First-principles data

We ran ωB97X-D3(BJ) on the gas-phase reaction Hf(CH3O)3Cp + HOSiH2OSiH2OH → Hf(OSiH2OSiH2OH)(CH3O)2Cp + CH3OH (second reactant: a molecular model of a pair of neighbouring silanols; surface modeled: silica) and found that its H-O Mayer bond order (longer reacting bond in the second reactant) is 0.93.

When the gas-phase reaction Hf(N(CH3)2)3Cp + HOSiH2OSiH2OH → Hf(OSiH2OSiH2OH)(N(CH3)2)3 + CpH (second reactant: a molecular model of a pair of neighbouring silanols; surface modeled: silica) is calculated with ωB97X-D3(BJ), the H-O Mayer bond order (longer reacting bond in the second reactant) is 0.93.

When the gas-phase reaction Al(CH3CH(CH3)O)(CH3)2 + HOSiH2OSiH2OH → Al(OSiH2OSiH2OH)(CH3CH(CH3)O)(CH3) + CH4 (second reactant: a molecular model of a pair of neighbouring silanols; surface modeled: silica) is calculated with ωB97X-D3(BJ), the H-O Mayer bond order (longer reacting bond in the second reactant) is 0.93.

When the gas-phase reaction MoO2Br2 + HOSiH2OSiH2OH → MoO2(OSiH2OSiH2OH)Br + HBr (second reactant: a molecular model of a pair of neighbouring silanols; surface modeled: silica) is calculated with ωB97X-D3(BJ), the H-O Mayer bond order (longer reacting bond in the second reactant) is 0.93.

We ran ωB97X-D3(BJ) on the gas-phase reaction MoCl5 + HOSiH2OSiH2OH → Mo(OSiH2OSiH2OH)Cl4 + HCl (second reactant: a molecular model of a pair of neighbouring silanols; surface modeled: silica) and found that its H-O Mayer bond order (longer reacting bond in the second reactant) is 0.93.